Simulation summary

- O-covered (15.3 per nm²) rearranged C54-TiSi2(001), starting from the bare surface, A = 1.57 nm² per surface cell: r²SCAN+rVV10 (remark: a rebuilt layer, which a real surface needn't reach) mean Bader charge before modification of surface Ti bonded to 1 O of the added atoms 1.29 e, avg. Bader partial charge, surface Ti carrying 1 added O, after modification 1.38 e, mean d(Ti–Si) of intact back bonds, pre-modification, surface Ti receiving 1 added O 2.700 Å, final mean length of surviving Ti–Si back bonds at surface Ti coordinated by 1 added O 2.797 Å
- β-Si3N4(10-10) with 4.5 NH2 and 4.5 NH per nm², after adsorbing 6.0 HF per nm², 1.32 nm² cell: r²SCAN+rVV10 mean Bader charge before modification of surface Si bonded to 1 F of the added atoms 3.21 e, avg. Bader partial charge, surface Si carrying 1 added F, after modification 3.26 e, mean d(Si–N) of intact back bonds, pre-modification, surface Si receiving 1 added F 1.733 Å, final mean length of surviving Si–N back bonds at surface Si coordinated by 1 added F 1.713 Å
- Au(100) slab, initially bare, with F surface coverage of 8.9 atoms per square nanometre, A = 1.34 nm² per surface cell: r²SCAN+rVV10 (remark: a rebuilt layer, which a real surface needn't reach) ⟨q_Bader⟩ before modification, lifted surface Au bonded to 2 added F -0.04 e, mean Bader charge on the modified surface, lifted Au bonded to 2 added F 0.72 e, pre-modification mean bond distance of intact back bonds to Au for lifted surface Au coordinated by 2 added F 2.899 Å, avg. d(Au–Au) of intact backbonds after modification (lifted surface Au bound to 2 added F) 2.772 Å
- diamond(111), with one H on each top C atom, after adsorbing 6.8 HF per nm², 0.88 nm² cell: r²SCAN+rVV10 (remark: a rebuilt layer, which a real surface needn't reach) mean Bader charge before modification of surface C bonded to 1 F of the added atoms 0.02 e, avg. Bader partial charge, surface C carrying 1 added F, after modification 0.29 e, mean C–C back-bond length before modification, for back bonds that stay intact, surface C bonded to 1 of the added F 1.532 Å, dbb(C–C), mean over intact back bonds, after modification, surface C bonded to 1 added F 1.572 Å